Formula, Symmetry, Functional, Energy difference ΔE with respect to the Cmm2 phase [meV per atom]
NbMo, R-3m, PET-OMat-S (machine-learned potential), 316.7